Computed values

compound & space group & system & method & remark & result \\
\hline
Al$_{2}$ZnPtSr & No. 107 & - & r2SCAN-L & - & density of states within about 0.2 eV of the Fermi level 0.520 states/eV per atom \\
Ti$_{6}$C & No. 65 & - & DFT (PBEsol) & - & density of states within about 0.2 eV of the Fermi level 0.789 states/eV per atom \\
Fe2Co3Ge & P-3m1 & -1% uniaxial strain along [0001] & hybrid DFT (HSE06) & - & density of states within about 0.2 eV of the Fermi level 0.113 states/eV per atom; spin polarisation near the Fermi level 99.46 %; largest spin moment on one atom 3.314 μB; energy relative to the unstrained cell 1.392 meV/atom; uniaxial stress, positive in tension -3.788 GPa \\
RhIr$_{3}$ & No. 221 & - & DFT (LDA) & - & density of states within about 0.2 eV of the Fermi level 1.010 states/eV per atom \\
BaCuSi & P63/mmc & - & BLYP & - & density of states within about 0.2 eV of the Fermi level 0.753 states/eV per atom \\
Zn$_{2}$CaSiAs & No. 107 & - & DFT (PBEsol) & - & density of states within about 0.2 eV of the Fermi level 0.310 states/eV per atom; elastic constant C11 121.2 GPa; elastic constant C12 28.43 GPa; elastic constant C13 55.12 GPa; elastic constant C33 94.29 GPa; elastic constant C44 -0.22 GPa \\
AgTi$_{2}$ & No. 139 & - & HISS & - & density of states within about 0.2 eV of the Fermi level 0.348 states/eV per atom; mean Fermi velocity 5.760 10⁵ m/s \\
GaCo$_{2}$Sc$_{3}$ & No. 123 & - & HSE03 & - & density of states within about 0.2 eV of the Fermi level 0.374 states/eV per atom; largest spin moment on one atom 1.656 μB \\
ZrCuPdAl & F-43m & - & r2SCAN+SOC & - & density of states within about 0.2 eV of the Fermi level 0.387 states/eV per atom; mean Fermi velocity 4.617 10⁵ m/s \\
MnNiSe2 & P-4m2 & - & r2SCAN+rVV10 & doubtful: it relaxed to a cell whose proportions differ from the given one's by over 8% & density of states within about 0.2 eV of the Fermi level 0.543 states/eV per atom; mean Fermi velocity 3.160 10⁵ m/s; spin polarisation near the Fermi level 100 %; shear modulus (Hill average) 10.22 GPa; Young's modulus (Hill average) 26.95 GPa; elastic constant C11 38.14 GPa \\
Sr2AgMg & Amm2 & - & rVV10 & - & density of states within about 0.2 eV of the Fermi level 0.724 states/eV per atom; mean Fermi velocity 4.293 10⁵ m/s \\
SnIn$_{2}$Sr$_{3}$Ge & No. 44 & - & vdW-DF3-opt2 & - & density of states within about 0.2 eV of the Fermi level 0.310 states/eV per atom \\
Ru$_{5}$Ge & No. 10 & - & SOGGA & - & density of states within about 0.2 eV of the Fermi level 1.055 states/eV per atom \\
CoB & Cmcm & +2.25% shear strain between [010] and [100] & optB88-vdW & - & density of states within about 0.2 eV of the Fermi level 0.371 states/eV per atom; mean Fermi velocity 3.068 10⁵ m/s; energy relative to the unstrained cell 1.792 meV/atom; shear stress 3.271 GPa \\
Ag$_{4}$Rh & No. 87 & -1.2% uniaxial deformation along [001] & MS0 & - & density of states within about 0.2 eV of the Fermi level 0.484 states/eV per atom; energy relative to the unstrained cell 0.523 meV/atom; uniaxial stress, positive in tension -0.817 GPa \\
Ti$_{4}$N & No. 221 & - & TM & - & density of states within about 0.2 eV of the Fermi level 0.982 states/eV per atom \\